Calculated properties

Within ωB97M-V without VV10//ωB97X-D3(BJ), gaseous La(vinyl)Cl2 (name: dichloro(vinyl)lanthanum) (remark: not checked against measurements) is found to have a static electronic polarizability (α_xx + α_yy + α_zz)/3 of 14.5 Å3.

gaseous Zr(NH2)3(NMe2) (name: triamido(dimethylamido)zirconium) was studied in ωB97M-V without VV10//ωB97X-D3(BJ) (remark: not checked against measurements), where its static electronic polarizability (α_xx + α_yy + α_zz)/3 equals 16.2 Å3.

gaseous SiH3(tBu) (name: (tert-butyl)silane) was studied in ωB97M-V without VV10//ωB97X-D3(BJ) (remark: not checked against measurements), where its static electronic polarizability (α_xx + α_yy + α_zz)/3 equals 11.9 Å3.

Within ωB97M-V without VV10//ωB97X-D3(BJ), gaseous CoCl2 (name: cobalt dichloride) (remark: not checked against measurements) is found to have a static electronic polarizability (α_xx + α_yy + α_zz)/3 of 8.24 Å3.

Within ωB97M-V without VV10//ωB97X-D3(BJ), gaseous ZnF2 (name: zinc difluoride) (remark: not checked against measurements) is found to have a static electronic polarizability (α_xx + α_yy + α_zz)/3 of 3.11 Å3.

Within ωB97M-V without VV10//ωB97X-D3(BJ), gaseous MnCl3 (name: manganese trichloride) (remark: not checked against measurements) is found to have a static electronic polarizability (α_xx + α_yy + α_zz)/3 of 11.8 Å3.

gaseous BiPh (name: phenylbismuth) was studied in ωB97M-V without VV10//ωB97X-D3(BJ) (remark: not checked against measurements), where its static electronic polarizability (α_xx + α_yy + α_zz)/3 equals 18.0 Å3.

Within ωB97M-V without VV10//ωB97X-D3(BJ), gaseous PO (name: phosphorus monoxide) (remark: not checked against measurements) is found to have a static electronic polarizability (α_xx + α_yy + α_zz)/3 of 4.10 Å3.

gaseous NbCl (name: niobium monochloride) was studied in ωB97M-V without VV10//ωB97X-D3(BJ) (remark: not checked against measurements), where its static electronic polarizability (α_xx + α_yy + α_zz)/3 equals 13.4 Å3.

gaseous WF3(NH2) (name: amidotrifluorotungsten) was studied in ωB97M-V without VV10//ωB97X-D3(BJ) (remark: not checked against measurements), where its static electronic polarizability (α_xx + α_yy + α_zz)/3 equals 8.08 Å3.

gaseous Se(iPr) (name: isopropylselenium) was studied in ωB97M-V without VV10//ωB97X-D3(BJ) (remark: not checked against measurements), where its static electronic polarizability (α_xx + α_yy + α_zz)/3 equals 9.97 Å3.

gaseous Pb(OH)3 (name: trihydroxolead) was studied in ωB97M-V without VV10//ωB97X-D3(BJ) (remark: not checked against measurements), where its static electronic polarizability (α_xx + α_yy + α_zz)/3 equals 9.55 Å3.

Within ωB97M-V without VV10//ωB97X-D3(BJ), gaseous RuH(CO) (name: carbonylhydridoruthenium) (remark: not checked against measurements) is found to have a static electronic polarizability (α_xx + α_yy + α_zz)/3 of 7.74 Å3.

Within ωB97M-V without VV10//ωB97X-D3(BJ), gaseous SnCl2(OMe2) (name: dichloro(dimethyl ether)tin) (remark: not checked against measurements) is found to have a static electronic polarizability (α_xx + α_yy + α_zz)/3 of 15.2 Å3.

gaseous GeCl2(NH2)2 (name: diaminodichlorogermane) was studied in ωB97M-V without VV10//ωB97X-D3(BJ) (remark: not checked against measurements), where its static electronic polarizability (α_xx + α_yy + α_zz)/3 equals 11.2 Å3.

gaseous TiF4(OH2) (name: aquatetrafluorotitanium) was studied in ωB97M-V without VV10//ωB97X-D3(BJ) (remark: not checked against measurements), where its static electronic polarizability (α_xx + α_yy + α_zz)/3 equals 6.26 Å3.

gaseous WO2(NH2) (name: amidodioxotungsten) was studied in ωB97M-V without VV10//ωB97X-D3(BJ) (remark: not checked against measurements), where its static electronic polarizability (α_xx + α_yy + α_zz)/3 equals 8.07 Å3.

gaseous SnH(CF3) (name: hydrido(trifluoromethyl)tin) was studied in ωB97M-V without VV10//ωB97X-D3(BJ) (remark: not checked against measurements), where its static electronic polarizability (α_xx + α_yy + α_zz)/3 equals 8.92 Å3.

Within ωB97M-V without VV10//ωB97X-D3(BJ), gaseous Ru(O2CH) (name: (formato)ruthenium) (remark: not checked against measurements) is found to have a static electronic polarizability (α_xx + α_yy + α_zz)/3 of 7.44 Å3.

Within ωB97M-V without VV10//ωB97X-D3(BJ), gaseous ZrF2(NMe2)2 (name: bis(dimethylamido)difluorozirconium) (remark: not checked against measurements) is found to have a static electronic polarizability (α_xx + α_yy + α_zz)/3 of 16.3 Å3.

Within ωB97M-V without VV10//ωB97X-D3(BJ), gaseous MoMeF (name: fluoro(methyl)molybdenum) (remark: not checked against measurements) is found to have a static electronic polarizability (α_xx + α_yy + α_zz)/3 of 9.39 Å3.

gaseous SiMe3Et (name: ethyltrimethylsilane) was studied in ωB97M-V without VV10//ωB97X-D3(BJ) (remark: not checked against measurements), where its static electronic polarizability (α_xx + α_yy + α_zz)/3 equals 13.4 Å3.

Within ωB97M-V without VV10//ωB97X-D3(BJ), gaseous IrHCl3 (name: trichlorohydridoiridium) (remark: not checked against measurements) is found to have a static electronic polarizability (α_xx + α_yy + α_zz)/3 of 13.0 Å3.

gaseous Si2H3 (name: disilenyl radical) was studied in ωB97M-V without VV10//ωB97X-D3(BJ) (remark: not checked against measurements), where its static electronic polarizability (α_xx + α_yy + α_zz)/3 equals 11.1 Å3.